[r²SCAN] Zn3(AsO4)2 [P21/c]: net magnetic moment μ = 0.0 μB per atom
[HSE06] Zn2Sn3O8 [P4332]: net magnetic moment μ = 0.0 μB per atom